Cu2HfSe3 [P21/m, No. 11] by PBEsol => calculated bandgap energy 0.26 eV